## V3Cr5 (Cmmm)
MGGAC results
density of states within about 0.2 eV of the Fermi energy: 0.583 states/eV per atom